First-principles data

GdFe4Al8 (space group I4/mmm)
functional: r2SCAN
plasma frequency: 3.91 eV
root mean square (RMS) electron velocity on the Fermi surface: 4.40 ×10⁵ m/s
ρ_0λ product: 16.1 ×10⁻¹⁶ Ω m²
minimum unscreened plasma frequency: 3.03 eV
largest principal value of ω_p: 4.29 eV
product of resistivity and electron mean free path along the most favourable axis: 13.4 ×10⁻¹⁶ Ω m²

Hf-Ni-Rh-Au compound HfNiRhAu (space group Pmmm)
functional: r2SCAN
plasma frequency: 2.50 eV
root mean square (RMS) electron velocity on the Fermi surface: 4.92 ×10⁵ m/s
ρ_0λ product: 49.5 ×10⁻¹⁶ Ω m²
minimum unscreened plasma frequency: 2.31 eV
largest principal value of ω_p: 2.70 eV
product of resistivity and electron mean free path along the most favourable axis: 46.9 ×10⁻¹⁶ Ω m²

Eu-Au-In compound EuAuIn2 (space group Cmcm)
functional: r2SCAN
plasma frequency: 3.54 eV
root mean square (RMS) electron velocity on the Fermi surface: 5.08 ×10⁵ m/s
ρ_0λ product: 22.2 ×10⁻¹⁶ Ω m²
minimum unscreened plasma frequency: 3.21 eV
largest principal value of ω_p: 4.08 eV
product of resistivity and electron mean free path along the most favourable axis: 16.6 ×10⁻¹⁶ Ω m²

Cr-Mn-Pt-Zn compound CrMnPtZn (space group F-43m)
functional: r2SCAN
plasma frequency: 5.05 eV
root mean square (RMS) electron velocity on the Fermi surface: 5.35 ×10⁵ m/s
ρ_0λ product: 11.4 ×10⁻¹⁶ Ω m²
spin polarization P of the electric current: 55 %